Calculated properties

ordered NiGe0.25Si0.75 (space group R3) ((10-10) biaxial strain, ε_∥ = +3%, ε_⊥ = 0) was studied in r2SCAN+rVV10, where its mean density of states in a window of roughly ±0.2 eV centred on E_F equals 0.371 states/eV per atom. Within WC, Mo1 Ru1 V2 (space group Fm-3m) (under an applied pressure of 3 GPa) is found to have a mean density of states in a window of roughly ±0.2 eV centred on E_F of 0.535 states/eV per atom.